DFT results

Au2RuY5 (Pbam)
functional: r²SCAN
field gradient Vzz (Ru): -15.4 ×10²¹ V/m²
field gradient's asymmetry (Ru): 0.86
quadrupole coupling size (Ru): 171 MHz
highest NQR line (Ru): 46.3 MHz

HfLa3S8Tl3 (R-3m)
functional: r2SCAN+rVV10
energy above hull: 63 meV/atom
cohesive energy: 5.13 eV/atom
density: 5.55 g/cm³
formation energy with spin-orbit coupling: -1.696 eV/atom

ZrTaCu2Ge4 (P4mm)
functional: r²SCAN
elastic constant (C11): 247 GPa
elastic constant (C12): 98.6 GPa
elastic constant (C13): 98.7 GPa
elastic constant (C33): 208 GPa
elastic constant (C44): 102 GPa
elastic constant (C66): 114 GPa

CuNb3Rh4 (Pmma)
functional: r²SCAN
field gradient Vzz (Cu): -1.67 ×10²¹ V/m²
field gradient's asymmetry (Cu): 0.46
quadrupole coupling size (Cu): 8.87 MHz
highest NQR line (Cu): 4.59 MHz

MnNiRuSn (F-43m)
functional: r²SCAN
plasma frequency: 4.68 eV
rms Fermi velocity: 6.69 ×10⁵ m/s
resistivity times mean free path: 15.9 ×10⁻¹⁶ Ω m²
spin polarisation of current: 94 %

Ca5P8 (C2/m)
functional: r²SCAN
shear modulus: 41.6 GPa
Young's modulus: 100 GPa
Poisson ratio: 0.20
density: 2.54 g/cm³
hydrostatic bulk modulus: 56.3 GPa
universal anisotropy index: 0.24

H18I6N6Ni (C2/c)
functional: r2SCAN+U+rVV10
calculated band gap: 1.76 eV

Au2Sn3 (P63/mmc)
functional: r²SCAN
bulk modulus: 79 GPa